DFT results

crystal; system; method; remark; transition level above valence band of Si0.75Ge0.25 (+1/0) [eV]
near-interface V_O, SiO2 on Si-strained Si0.75Ge0.25(110); within a-SiO2, 5.5 Å beyond interface 2, first shell of 2 Si; HISS; "one site in one model; one charge is only metastable; the same calculation in HSE06 missed its lab check"; -1.41